PBEsol predicts that AgRh in P4/mmm, tetragonal has a resistivity times mean free path, ρλ (mean over directions) of 5.986 10⁻¹⁶ Ω m², a resistivity times mean free path, ρλ (in the basal plane) of 5.332 10⁻¹⁶ Ω m² and a resistivity times mean free path, ρλ (along c) of 7.931 10⁻¹⁶ Ω m².